| formula | system | functional | remark | energy barrier measured from the adsorbed state [eV] | transition-state energy relative to the separated reactants [eV] | reverse activation barrier Ea(rev) [eV] |
|---|---|---|---|---|---|---|
| Ge(001)-(2×1) with all other surface sites capped by H | reaction SbH3(g) → SbH2* + H* (dissociative adsorption) at the two atoms of one dimer (bare Ge and bare Ge), 2.56 nm² slab cell | HSE06-D3(BJ)//r2SCAN+rVV10 | r2SCAN+rVV10 missed its lab check on barriers | 0.59 | -0.35 | 1.91 |